Computed values

Calculations on D03 Mg₃Y [Fm3̄m] with optB88-vdW yield a heat of formation of -0.09 eV/atom. With r2SCAN+SOC, we obtain for C₄NbSi₃ [P3m1] (remark: doubtful: it includes the strain energy of another functional's geometry) a heat of formation of -0.14 eV/atom. Calculations on Au₄Mg₃Y [P4/mmm] with DFT-PBEsol yield a heat of formation of -0.66 eV/atom. Calculations on BaMgAg2In [I-4m2] with DFT-HSE06 yield a heat of formation of -0.28 eV/atom. Calculations on Al₇Rh [P4/mmm] with DFT-HSE06 yield a heat of formation of -0.32 eV/atom. Calculations on BrI₅KNa₂Y [P1] with DFT-r2SCAN yield a heat of formation of -1.78 eV/atom. With DFT-HSE06, we obtain for HfNiRhSn [F4̄3m] a heat of formation of -0.75 eV/atom. Calculations on Ti2Si3 [Fdd2] with vdW-DF2 (remark: doubtful: it includes the strain energy of another functional's geometry) yield a heat of formation of -0.13 eV/atom.